Within ωB97X-D3(BJ), the gas-phase oxidative addition Ru(PhEt) + H2S → RuH(PhEt)(SH) (PhEt: ethylbenzene) is found to have a partial charge on the product's ruthenium atom (Hirshfeld scheme) of 0.25 e.